Formula; Space group; Method; Result
Gd5O10Te2I3; C2/m; DFT (r2SCAN); "electron mass parallel to the b-axis 0.88 mₑ; conduction-band effective mass at 9° from the normal to the (001) plane 1.9 mₑ; electron effective mass along a direction 9° from [100] 6.0 mₑ"
SrBa3N2F2; Cm; DFT (r2SCAN); "electron mass parallel to the b-axis 0.55 mₑ; electron effective mass along a direction 19° from [100] 0.56 mₑ; conduction-band effective mass at 19° from the normal to the (001) plane 0.81 mₑ"
CeHO; R-3m; DFT (r2SCAN); "electron eff. mass (ab plane) 4.5 mₑ; m_e*[001] 3.7 mₑ"
Fr2(OH)Br; P21/m; r2SCAN+rVV10; "electron mass in a direction 6° away from the perpendicular to the b–c plane 0.31 mₑ; electron mass parallel to the b-axis 0.32 mₑ; electron effective mass m_e* at 6° from c 0.33 mₑ"
CH3NH3AsO2·H2O; P2_1; r2SCAN+rVV10; "electron mass parallel to the b-axis 0.99 mₑ; electron mass in a direction 7° away from the perpendicular to the b–c plane 3.5 mₑ; electron effective mass m_e* at 7° from c 10 mₑ"
CoFeSe2; P-4m2; r2SCAN+rVV10; "electron eff. mass (ab plane) 5.3 mₑ; m_e*[001] 12 mₑ"
Al2GeS4; C2/m; DFT (r2SCAN); "electron effective mass along a direction 2° from [100] 0.13 mₑ; electron mass parallel to the b-axis 0.32 mₑ; conduction-band effective mass at 2° from the normal to the (001) plane 0.77 mₑ"
SnMnCu2Te3S; Cm; r2SCAN+rVV10; "electron mass parallel to the b-axis 0.18 mₑ; m_e*[001] 0.18 mₑ; m_e* (⊥ bc) 0.40 mₑ"
AgLiNa2Se2; Ibam; DFT (r2SCAN); "m_e*[001] 0.20 mₑ; electron effective mass m_e* along the a direction 0.22 mₑ; electron mass parallel to the b-axis 0.25 mₑ"
MgCuLiS2; Pccm; DFT (r2SCAN); "electron mass parallel to the b-axis 0.38 mₑ; m_e*[001] 0.46 mₑ; electron effective mass m_e* along the a direction 0.46 mₑ"
Sc2OSe2; Ibam; DFT (r2SCAN); "electron mass parallel to the b-axis 0.35 mₑ; m_e*[001] 0.46 mₑ; electron effective mass m_e* along the a direction 1.5 mₑ"
Hg11Ga4As4Br16; C2/m; r2SCAN+rVV10; "effective electron mass along c* 0.16 mₑ; electron effective mass m_e* along the a direction 0.35 mₑ; electron mass parallel to the b-axis 0.37 mₑ"